First-principles data

## Al₆N₅As (R3)
r2SCAN results
bulk modulus B_0: 169 GPa

## Mo4IrRhCo2 (P4/mmm)
PBEsol results
bulk modulus B_0: 298 GPa

## Ti₂Ta (Fd3̄m)
MACE-MPA-0 (machine-learned potential) results
bulk modulus B_0: 109 GPa

## K₅CsP₂ (P3m1)
r2SCAN results
bulk modulus B_0: 15 GPa

## AgInSrSSe₂ (Cmcm)
SevenNet-0 (machine-learned potential) results
bulk modulus B_0: 42 GPa

## Zr3Ge (Pm-3n)
PET-OMat-S (machine-learned potential) results
bulk modulus B_0: 98 GPa

## Ta3RhCo4Ir4 (P2/m)
PET-OMat-S (machine-learned potential) results
bulk modulus B_0: 269 GPa

## Ni₉FeTi₂ (P4/mmm)
EAM (force field) results
bulk modulus B_0: 149 GPa

## InPt₂Y₂ (P4/mbm)
HSE06 results
bulk modulus B_0: 104 GPa

## CdAl4Sb4Te (R3m)
PET-OMAD-S (machine-learned potential) results
bulk modulus B_0: 50 GPa

## RuKO₃ (Pm3̄m)
PET-OMat-S (machine-learned potential) results
bulk modulus B_0: 159 GPa

## CuFe₂Zr₂ (C2/c)
PET-OMat-S (machine-learned potential) results
bulk modulus B_0: 135 GPa

## Ti₂Ge (I4/mcm)
r2SCAN results
bulk modulus B_0: 139 GPa

## Hg₃CdS₂TeSe (Imm2), Imm2 chemical order, 100% hetero-pairs
PET-OMAD-S (machine-learned potential) results
bulk modulus B_0: 51 GPa

## HfSnPtSe6 (R3)
PET-OMat-S+D3(BJ) (machine-learned potential) results
remark: doubtful: it relaxed to a cell whose proportions differ from the given one's by over 8%
bulk modulus B_0: 41 GPa

## In₂CoNi₂ (P3m1)
PET-OMat-S (machine-learned potential) results
bulk modulus B_0: 107 GPa

## selenious anhydride (Fm3̄m)
r²SCAN+D3(BJ) results
bulk modulus B_0: 190 GPa

## Ag₂V₃ (I4/mmm)
PET-OMat-S (machine-learned potential) results
bulk modulus B_0: 121 GPa

## Cd4HfSiO8 (P2/m)
MACE-MPA-0 (machine-learned potential) results
bulk modulus B_0: 139 GPa

## IrRuLu₂ (Fm3̄m)
PBEsol results
bulk modulus B_0: 154 GPa

## Co₂Ru₃Mo₃ (Pmm2)
MACE-MPA-0 (machine-learned potential) results
bulk modulus B_0: 257 GPa

## Al₃CuPt₄ (P2/m)
EAM (force field) results
remark: doubtful: it relaxed to a cell whose proportions differ from the given one's by over 8%
bulk modulus B_0: 184 GPa

## CuNiF₆ (R3̄)
MACE-MPA-0 (machine-learned potential) results
bulk modulus B_0: 34 GPa

## In₂Mn₇O₆ (C2/m)
PET-OMat-S (machine-learned potential) results
bulk modulus B_0: 61 GPa